Task: estimate the PBEsol on HSE06 geometries result for an O vacancy (charge 0; 0.4 Å into the Si from the interface; nearest its centre are Si at 1.3 Å, Si at 1.4 Å and O at 2.4 Å) in a stack of compressively strained SiO$_2$/Si(001) (1.5% biaxial) (remark: atoms' shifts narrowly missed their lab check; one small model of the interface).
Answer: Si 2p ΔBE due to the defect (initial state, single atom, r = 1.3 Å from the defect centre) -0.02 eV, Si 2p ΔBE due to the defect (initial state, single atom, r = 1.4 Å from the defect centre) -0.05 eV, defect-induced initial-state O 1s binding-energy shift averaged over 2 atoms 2.4 Å from the defect center 0.10 eV, O 1s ΔBE due to the defect (initial state, single atom, r = 3.0 Å from the defect centre) 0.05 eV, Si 2p ΔBE due to the defect (initial state, single atom, r = 3.0 Å from the defect centre) 0.09 eV and Si 2p ΔBE due to the defect (initial state, single atom, r = 3.1 Å from the defect centre) 0.10 eV